Calculated properties

crystal & space group & case & functional & remark & result \\
\hline
Cd$_{4}$TeSe$_{2}$S & Pm & - & DFT-r2SCAN & - & mass density 5.404 g/cm3; mean nearest-neighbour distance 2.627 Å; average nearest-neighbor distance around S (CN = 4) 2.571 Å; average nearest-neighbor distance around Te (CN = 4) 2.806 Å \\
Ti$_{2}$NAs & P6$_{3}$/mmc & - & r2SCAN+SOC & - & average DOS within approximately ±0.4 eV of the Fermi level 0.355 states/eV per atom \\
TiMo$_{7}$N$_{8}$ & P-6m2 & - & PET-OMat-S (machine-learned potential) & - & bulk elastic modulus 336 GPa \\
L12 Pt$_{3}$Sn & - & Be atom occupying a Pt lattice site, 16.7% Be & DFT (LDA) & - & average DOS within approximately ±0.4 eV of the Fermi level 0.481 states/eV per atom \\
NaZnCdInS4 & Cm & - & DFT-r2SCAN & - & theoretical energy band gap 1.71 eV \\
Ca4Zn3In & I4/mmm & - & r2SCAN+D3(BJ)-ATM & - & average DOS within approximately ±0.2 eV of the Fermi level 0.545 states/eV per atom \\
Ru$_{6}$ZnSi$_{5}$ & C2/m & - & DFT-PBEsol & - & average DOS within approximately ±0.4 eV of the Fermi level 0.337 states/eV per atom \\
(101)-oriented Sc$_{5}$MnCu$_{4}$ surface & P4/mmm & 12.5 Å film & HISS & doubtful: it includes the strain energy of another functional's geometry & surface energy 1.66 J/m^2 \\
(11-20)-oriented LaIrCoO$_{6}$ surface & P312 & 10.1 Å film & DFT-HSE06 & doubtful & magnetization M 0.22 μ_B/atom \\
(001)-oriented CsBeF$_{3}$ surface & P2$_{1}$2$_{1}$2$_{1}$ & 19.4 Å film & DFT (LDA) & - & EA 1.08 eV \\
ZrMnZn4 & F-43m & neutral Mn vacancy, 24-atom cell & DFT-PBEsol & doubtful & total magnetic moment per cell 2.019 μ_B \\
Al2B2P3Sb & R3m & - & DFT-r2SCAN & - & m$_{h}$* (harmonic average over directions) 0.294 mₑ \\
Rh2O3(II)-type Al$_{2}$O$_{3}$ & - & Te atom occupying an Al lattice site, 6.25% Te & optB88-vdW & - & total magnetic moment per cell 0.999 μ_B; max. atomic spin moment m$_{s}$ 0.408 μ_B \\
Sr$_{5}$CaSn$_{10}$ & Amm2 & - & HISS & - & volume 31.1 Å^3/atom \\
Ta$_{3}$V$_{3}$Si$_{2}$ & R32 & - & rev-vdW-DF2 & - & volume 14.8 Å^3/atom \\
α-CuI$_{2}$O$_{6}$ & - & Mn atom occupying a Cu lattice site, 1 in 4 & r2SCAN+rVV10 & - & theoretical maximum bandgap in the neighbourhood of the Fermi energy 1.421 eV; theoretical highest occupied to lowest unoccupied eigenvalue gap 0.000 eV \\
(100)-oriented Ba$_{2}$HfSe$_{4}$ surface & I4/mmm & 7.7 Å film & HISS & - & E$_{vac}$ − E$_{VBM}$ 4.91 eV \\
MgSc$_{3}$N & P1 & neutral Sc vacancy defect (site 3 of 6), 30-atom cell & v2-sregTM & - & average DOS within approximately ±0.4 eV of the Fermi level 0.952 states/eV per atom \\
Ra2Si & Fm-3m & (110) surface, 11.4 Å film & HLE17 & - & EA 2.47 eV \\
PbSn$_{4}$Se$_{5}$ & C2/m & neutral Pb on the Se site (next to 2 Pb and 4 Sn), 30-atom cell, from the pure elements & r2SCAN+SOC & doubtful: it includes the strain energy of another functional's geometry & formation energy E$_{f}$ 2.04 eV \\
In$_{5}$Al$_{3}$Sb$_{8}$ & Amm2 & Sn atom occupying a Sb lattice site (site 4 of 6), 1 in 16 & r2SCAN+D3(BJ) & doubtful: it includes the strain energy of another functional's geometry & ΔE$_{sub}$ 1.01 eV \\
(110)-oriented PdAg$_{4}$Zn$_{5}$ surface & P4/mmm & 8.8 Å film & DFT-r2SCAN & - & mean nearest-neighbour distance 2.643 Å; slab thickness between the outermost nuclei 7.355 Å; closest atom–atom distance 2.529 Å \\
MgSn3O4 & C2/m & sheet, 2 layers & HSE06+D3 & - & theoretical energy band gap 2.24 eV \\
(001)-oriented Pd$_{4}$Ag$_{5}$ surface & I4/mmm & 4.0 Å film & DFT-PBEsol & doubtful & average DOS within approximately ±0.2 eV of the Fermi level 0.656 states/eV per atom \\
FePt$_{3}$Ni$_{12}$ & Fmmm & Co atom occupying a Ni lattice site (next to 8 Ni and 4 Pt), 1 in 24 & PET-OMat-S (machine-learned potential) & - & ΔE$_{sub}$ 0.03 eV \\
Sc$_{2}$GeSb$_{2}$Te$_{7}$ & P-3m1 & Br atom occupying a Te lattice site (next to 3 Sc), 1 in 21 & DFT-r2SCAN & doubtful & total magnetic moment per cell 1 μ_B; max. atomic spin moment m$_{s}$ 0.205 μ_B \\
Sr2CaAu2 & P4/mbm & Ta substituting for Ca, 1 in 6 & DFT-r2SCAN & - & average DOS within approximately ±0.4 eV of the Fermi level 0.643 states/eV per atom \\
Cs3RbTeSSe4 & Cm & - & DFT-PBEsol & - & volume 35.9 Å^3/atom \\
LaCoIrGe2 & I-4m2 & - & DFT-r2SCAN & - & average DOS within approximately ±0.2 eV of the Fermi level 0.428 states/eV per atom \\
CaZnGe & P-6m2 & - & MACE-MPA-0 (machine-learned potential) & - & volume 22.2 Å^3/atom \\
Ta$_{3}$W$_{4}$Mo & R3 & neutral Mo vacancy defect, 32-atom cell & DFT-PBEsol & - & average DOS within approximately ±0.4 eV of the Fermi level 0.785 states/eV per atom \\
Zr6IrSb2 & P-62m & - & TM & - & enthalpy of formation -0.78 eV/atom \\